Formula; Space group; System; Method; Remark; Result
YTaN2O(110); Pmc2_1; 9.4 Å thick film; HSEsol; -; ionization potential 6.57 eV
YSc2Pd4Zn; R-3m; Lu substituting for Y, 1 in 4; DFT (r2SCAN); -; mean density of states in a window of roughly ±0.4 eV centred on E_F 0.586 states/eV per atom
YbCuAl2; C2/m; neutral Al-on-Yb antisite (20-fold site), 36-atom cell, from the pure elements; hybrid DFT (HSE06); doubtful: it includes the strain energy of another functional's geometry; formation energy 1.99 eV
Ca2Ga6SiGe; Amm2; -; AM05; -; mean density of states in a window of roughly ±0.4 eV centred on E_F 0.294 states/eV per atom
HfWSi; Pnma; K_Hf, 1 out of 8; DFT (r2SCAN); -; mean density of states in a window of roughly ±0.4 eV centred on E_F 0.299 states/eV per atom
Ti3Nb3Ta2C6; Pm; -; HSEsol; -; computed band gap 0.00 eV
NbRhAu; I4mm; -; PET-MAD-S 1.6 (machine-learned potential); -; lowest zone-center optical phonon frequency (negative if imaginary) 125.8 cm^-1
YTi2Rh2(100); I4/mmm; 8.4 Å thick film; hybrid DFT (HSE06); doubtful: it includes the strain energy of another functional's geometry; γ_surf 1.76 J/m²
hexagonal Mg3BN3; -; Se_B, 1 out of 8; hybrid DFT (HSE06); doubtful; computed widest gap in the density of states around E_F 1.473 eV
BaCuAs(100); I4_1md; 8.8 Å thick film; DFT-PBEsol; -; γ_surf 0.86 J/m²
SrIr2Si2; I4/mmm; N_i⁰, 25-site supercell; DFT (r2SCAN); -; mean density of states in a window of roughly ±0.4 eV centred on E_F 0.285 states/eV per atom
Pb7S4Se3; Cm; Sb_Pb (site 7 of 7), 1 out of 21; PET-OMAD-S (machine-learned potential); -; substitution energy E_sub 0.94 eV
YPd2Ga; Pnma; -; DFT-PBEsol; -; computed band gap 0.00 eV
InAl4N2P3(11-20); R3m; 5.5 Å thick film; DFT (r2SCAN); -; ionization potential 5.43 eV
Fe2Pt; Fd-3m; Ni_Pt, 1 out of 8; DFT (r2SCAN); -; "mean density of states in a window of roughly ±0.4 eV centred on E_F 0.498 states/eV per atom; DOS spin polarization near E_F -48.55 %; total spin magnetic moment of the cell 47.87 μB; max. atomic spin moment m_s 2.844 μB"
La5ScZn4; -; film with its surfaces parallel to the (110) planes, ~8 Å thick; vdW-DF-C09; -; mean density of states in a window of roughly ±0.2 eV centred on E_F 1.090 states/eV per atom